Simulation summary

Q: What does v2-sregTM give for NbSn$_3$S$_3$Se$_5$ (#156)?
A: The average DOS within approximately ±0.4 eV of the Fermi level is 0.218 states/eV per atom.